We ran r2SCAN meta-GGA on CeZnGeO (space group P4/nmm, No. 129) and found that its absolute value of eQV_zz/h at the germanium nucleus is 10.8 MHz, its position of the highest-frequency peak in the germanium NQR spectrum is 1.81 MHz, its zz component of the O electric-field-gradient tensor in its principal axis system is 0.37 ×10²¹ V/m², its quadrupole asymmetry parameter for oxygen is 0.00, its absolute value of eQV_zz/h at the oxygen nucleus is 0.231 MHz and its position of the highest-frequency peak in the oxygen NQR spectrum is 0.069 MHz.